{"formula": "gold (Au)", "sg": "Fm-3m, No. 225", "case": "Os_Au at the 60° 1/2⟨110⟩ dislocation, b = 1/2⟨110⟩, line direction ⟨110⟩, slip plane (111), defect spacing of 8.7 Å along the line", "xc": "PBEsol", "remark": "the same calculation in r2SCAN missed its lab check in other metals", "dislocation binding energy E_b (E_b > 0 means attraction) [eV]": 0.03}
{"formula": "HZO (HfZrO4)", "sg": "Pc, No. 7", "case": "Si(Hf)-Si(Hf) pair, polar orthorhombic phase, Hf and Zr in alternate (001) planes, charge -1, spin 1/2, about C1 symmetry, nucleus: Si with 5 O at 1.71 to 1.83 Å, part of the defect, 6.45 Å from the atom with the most spin", "xc": "PBEsol on HSE06 geometries", "remark": "this charge is never the stable one; the isotropic part lacks core polarization", "isotropic hyperfine constant a(²⁹Si) [MHz]": 0.09, "anisotropic ²⁹Si hyperfine constant b (A∥ = a + 2b) [MHz]": -0.10}
{"formula": "SiH2SiH2SiH2(ads) → SiH2SiH2(ads) + SiH2(ads) on Mo5Si3(110) with Si termination", "xc": "harmonic transition-state theory on rev-vdW-DF2", "remark": "this method missed its lab check on barriers; the saddle has no imaginary mode on a rigid slab", "log10 k_f(200 °C) in s⁻¹": 3.9, "log10 k_f(300 °C) in s⁻¹": 5.5, "log10 k_f(400 °C) in s⁻¹": 6.5, "common logarithm of the rate constant of the back reaction in s⁻¹ per site, at 300 °C and unit coverages": 6.8}
{"formula": "reaction Cu(CH3CH(CH2)CH3)* → Cu(CH3C(CH2)CH3)* + H* on Al/Cu-terminated η2-CuAl(001) (axes b < c < a)", "xc": "r²SCAN+rVV10//rev-vdW-DF2", "remark": "the same calculation in rev-vdW-DF2 missed its lab check; the barrier may be too low, as DFT didn't follow the whole path", "forward activation barrier from the adsorbed reactant [eV]": 0.75}
{"formula": "amorphous Ta3N5", "case": "one Ar atom, at one cell's lowest site, centred 0.55 Å from the nearest atom of the undisturbed glass, closest contact Ar to N 2.60 Å", "xc": "rev-vdW-DF2 on r²SCAN+rVV10 geometries", "remark": "not checked against measurements; a learned potential made the glass; bonds of the glass change; counted from a lower form of the glass", "solution energy (relative to the free gas, negative if bound) [eV]": 1.61}
{"formula": "Langmuir–Hinshelwood step from Co(acac)3* and O* to Co(CH3C(O)CHC(CH2)O)(acac)2* and OH* on Co(0001)", "case": "acac: acetylacetonate", "xc": "r²SCAN+rVV10//rev-vdW-DF2", "remark": "this method puts whole depositions too far uphill; its magnetic state may differ from rev-vdW-DF2's", "reaction energy relative to isolated adsorbed species, without coadsorbate interactions [eV]": -0.32}
{"formula": "zirconium nitride (ZrN)", "sg": "Fm-3m, No. 225", "case": "under [110] uniaxial tensile stress", "xc": "r2SCAN", "relative change in volume ΔV/V_0 under 1% tensile strain [%]": 0.5, "relative change in volume ΔV/V_0 under 2.5% tensile strain [%]": 1.1, "relative change in volume ΔV/V_0 under 5% tensile strain [%]": 2.3, "relative change in volume ΔV/V_0 under 7.5% tensile strain [%]": 3.5, "relative change in volume ΔV/V_0 under 10% tensile strain [%]": 4.8, "relative change in volume ΔV/V_0 under 12.5% tensile strain [%]": 6.2}
{"formula": "HfF4(100) with one added HfF4 unit", "case": "reaction Hf(OCH3)3* + F* + Si(CH3)3(OCH3)(g) → Hf(OCH3)4* + SiF(CH3)3(g) at the added Hf atom (originally bonded to 6 F), 1.52 nm² cell", "xc": "rev-vdW-DF2//r²SCAN+rVV10", "remark": "not checked against measurements", "reaction energy of the ligand uptake step [eV]": 0.03}
{"formula": "amorphous oxide with a metal composition of In:Ga:Zn = 1:1:4", "case": "O atom (bonded to 1 In, 1 Ga and 1 Zn; 2.92 Å from the defect) at an O vacancy holding two H (charge 0; as two H on metals; the missing O was bonded to 1 In, 1 Ga and 2 Zn; nearest metals Ga at 1.8 Å, Zn at 2.1 Å, In at 2.4 Å, Zn at 2.6 Å and Ga at 3.3 Å)", "xc": "r2SCAN", "remark": "such values missed their lab check; a learned potential made the glass", "¹⁷O QCC (C_Q) [MHz]": 4.99, "EFG asymmetry parameter η": 0.54}
{"formula": "amorphous In-Ga oxide (In:Ga = 3:1)", "case": "O atom (bonded to 3 In; 3.73 Å from the defect) at an O vacancy (charge +2; the missing O was bonded to 3 In and 1 Ga; nearest metals In at 2.2 Å, Ga at 2.2 Å, In at 2.3 Å, In at 2.5 Å and In at 3.3 Å)", "xc": "r2SCAN", "remark": "not checked against measurements; a learned potential made the glass; the structure isn't a minimum in HSE06; without the cell's charged background, about 0.2 eV higher per unit of positive charge; with the core hole its sign may differ", "initial-state chemical shift of the O 1s binding energy from its mean in the defect-free film [eV]": -0.30, "initial-state O 1s core-level binding energy shift relative to the same atom in the defect-free structure [eV]": 0.32}
{"formula": "aqueous cleavage of the Ge-O bond of Ge(GeH3)(OH)2-OGeH3 (a cluster model of germanium's native oxide) by HF with H3O⁺", "case": "3 extra explicit H2O, [preassociated etchant] = 1 M, associative mechanism", "xc": "PBE0-D3(BJ)/SMD//B3LYP-D4", "remark": "this method missed its lab check", "Gibbs free energy barrier at 25 °C (largest rise from the reactants or any preceding minimum) [kJ mol⁻¹]": 28.0, "log10 of the Eyring rate constant per bond (s⁻¹) at 25 °C and 1 M preassociated etchant": 7.9}
{"formula": "InAl3P4", "sg": "P-43m", "case": "Ti on Al's site, an ordered alloy", "xc": "DD-RSH-CAM", "remark": "this method missed its lab check on levels", "ZPL energy for electron capture by the +1 charge state [eV]": 1.87, "reorganisation energy λ for electron capture by a centre of charge +1 [eV]": 0.26, "mean phonon energy of the q → q − 1 electron-capture transition with q = +1 [meV]": 45, "lower limit of the Huang-Rhys parameter for electron capture at q = +1": 5.8, "classical barrier for nonradiative electron capture in the +1 charge state [eV]": 2.49, "luminescence peak if a centre of charge +1 captures an electron radiatively [eV]": 1.61}
{"formula": "gas-phase reaction AlH(CH3)2 + PH3 → Al(CH3)2(PH2) + H2", "xc": "transition-state theory with Eckart tunneling on PBE0-D3(BJ)//ωB97X-D3(BJ)", "remark": "the same calculation in ωB97M-V missed its lab check on rates", "log10 k at 100 °C (high-pressure limit, k in cm³ molecule⁻¹ s⁻¹)": -19.4, "log10 k at 200 °C (high-pressure limit, k in cm³ molecule⁻¹ s⁻¹)": -18.2, "log10 k at 300 °C (high-pressure limit, k in cm³ molecule⁻¹ s⁻¹)": -17.4, "log10 k at 400 °C (high-pressure limit, k in cm³ molecule⁻¹ s⁻¹)": -16.7}
{"formula": "amorphous oxide with a metal composition of In:Ga:Zn = 4:1:1", "case": "O atom (bonded to 1 In, 1 Ga and 1 Zn at 1.85 to 2.13 Å), quenched structure 6, no defects", "xc": "HSE06 on r²SCAN geometries", "remark": "such values missed their lab check; a learned potential made the glass", "¹⁷O QCC (C_Q) [MHz]": 4.40}
{"formula": "migration of Ti atoms along the symmetric Σ7 [-111] tilt grain boundary on the (321) plane in fcc Al", "xc": "RPBE", "remark": "the same calculation in r2SCAN missed its lab check; metastable, as the host can rebuild around the defect", "E_segr vs the solute in its ground-state site in bulk Al (<0 = bound) [eV]": 0.01}
{"formula": "gaseous IrF3(NH2)", "case": "name: amidotrifluoroiridium", "xc": "G0W0@ωB97X-D3(BJ)//ωB97X-D3(BJ)", "remark": "not checked against measurements", "vertical ionization energy from occupied level 19 (counted from the HOMO, degenerate levels as one) [eV]": 17.3, "vertical ionization energy from occupied level 20 (counted from the HOMO, degenerate levels as one) [eV]": 17.8, "vertical ionization energy from occupied level 21 (counted from the HOMO, degenerate levels as one) [eV]": 18.0, "vertical ionization energy from occupied level 22 (counted from the HOMO, degenerate levels as one) [eV]": 18.5, "vertical ionization energy from occupied level 23 (counted from the HOMO, degenerate levels as one) [eV]": 18.7, "vertical ionization energy from occupied level 24 (counted from the HOMO, degenerate levels as one) [eV]": 19.2}
{"formula": "am-Ga2O3", "case": "O atom (bonded to 3 Ga; 3.27 Å from the defect) at interstitial H (charge +1; as a hydroxyl; nearest metals Ga at 2.5 Å, Ga at 2.5 Å, Ga at 2.8 Å, Ga at 2.9 Å and Ga at 3.2 Å)", "xc": "LAK on r²SCAN geometries", "remark": "such values missed their lab check; a learned potential made the glass; includes a lasting rearrangement of the glass", "¹⁷O QCC (C_Q) [MHz]": -4.72}
{"formula": "the gas-phase ligand exchange MgCp2 + AlH3 → MgHCp + AlH2Cp", "xc": "ωB97X-D3(BJ)", "entropy change of the reaction at 298 K and 1 bar [J/(mol K)]": 31.8, "zero-point vibrational energy contribution to the heat of reaction [kJ mol⁻¹]": 0.8}
{"formula": "a shorted capacitor of polar (Pca21) ZrO2 (001) between Ti-ended TiN(111) electrodes", "case": "8 cation planes thick, rock-salt TiN strained to fit the film, abrupt single-domain model, polarization counted from cubic fluorite, with 1/2 O added for each outermost cation at its top interface, polarized toward the top interface, planes counted from the interface that the polarization points away from", "xc": "r²SCAN+rVV10", "remark": "not checked against measurements", "out-of-plane polar cation–anion displacement δ_z in cation plane 8 [angstrom]": -0.12}
{"formula": "Ga-Zn-O in the amorphous phase (Ga:Zn at. ratio 2:1)", "case": "H atom (neighbours Ga at 1.55 Å (which has 3 O), Ga at 2.17 Å (4 O); nearest O at 2.42 and 2.63 Å) at an O vacancy with one H 3.4 Å away (charge +1; as H on metal; the missing O was bonded to 2 Ga and 1 Zn; the metals nearest to the vacant site are Ga at 1.7 Å, Ga at 2.0 Å, Zn at 2.1 Å, Ga at 3.3 Å and Zn at 3.4 Å)", "xc": "HSE06 on r²SCAN geometries", "remark": "such values missed their lab check, which had only other elements; a learned potential made the glass", "C_Q(²H) [MHz]": 0.074, "EFG asymmetry parameter η": 0.17}
{"formula": "In-Zn-O in the amorphous phase (In:Zn at. ratio 1:5)", "case": "O atom (bonded to 3 In and 1 Zn at 1.96 to 2.44 Å), quenched structure 5, no defects", "xc": "HSE06 on r²SCAN geometries", "remark": "such values missed their lab check; a learned potential made the glass", "¹⁷O QCC (C_Q) [MHz]": 2.83}
{"formula": "diamond(111)-H, every outermost C atom singly capped by H", "case": "adsorbed product of the step C-H* + MoO2Cl2 → C-MoO2Cl* + HCl, adsorbate coverage of 1.14 per nm²", "xc": "r²SCAN on r²SCAN+rVV10 geometries", "remark": "the product may have lower forms", "E_vac(with adsorbate) − E_vac(without adsorbate) [eV]": 1.03}
{"formula": "S on Si's site with added H near the interface of pseudomorphic Si0.75Ge0.25 on Si(001)", "case": "3.3 Å into the Si0.75Ge0.25 from interface 1", "xc": "r2SCAN", "remark": "one site in one model; not checked against measurements", "passivation energy ΔE_pass w.r.t. molecular H2 at E_F − E_VBM = E_g/2 in Si0.75Ge0.25 (< 0 if exothermic) [eV]": -0.20}
{"formula": "hydroxylated monoclinic HfO2(-111), with 2.3 terminal OH and 2.3 bridging OH per nm²", "case": "reaction O-SiH2(NHtBu)* + H2O → O-SiH2(OH)* + tBuNH2 (co-reactant's ligand exchange; following O-H* + SiH2(NHtBu)2 → O-SiH2(NHtBu)* + tBuNH2; the grafted Si is bonded to two O of the surface), 1.31 nm² cell", "xc": "transition-state theory on HSE06-D3(BJ)//r²SCAN+rVV10", "remark": "r2SCAN+rVV10 missed its lab check on barriers; a higher saddle may lie on the way; the barrier may be largely the molecule's release from another site", "lg(r/s⁻¹) per free surface site, gas → TS, 1 Torr, 300 °C": -5.2, "lg(r/s⁻¹) per free surface site, gas → TS, 1 Torr, 400 °C": -4.2, "log10 of the rate constant in s⁻¹ from the adsorbed state at 100 °C": -14.3, "log10 of the rate constant in s⁻¹ from the adsorbed state at 200 °C": -8.5, "log10 of the rate constant in s⁻¹ from the adsorbed state at 300 °C": -4.8, "log10 of the rate constant in s⁻¹ from the adsorbed state at 400 °C": -2.1}